* monoclinic zirconia, aluminum replacing zirconium (Al_{Zr}), charge 0, spin 1/2, about C1 symmetry, nucleus: Zr with 7 O at 2.05 to 2.32 Å, 2.32 Å from the atom with the most spin: PBEsol on HSE06 geometries (remark: a lower, rearranged state exists; the isotropic part lacks core polarization) axial hyperfine parameter b of ⁹¹Zr (defined by A∥ = a + 2b) 0.41 MHz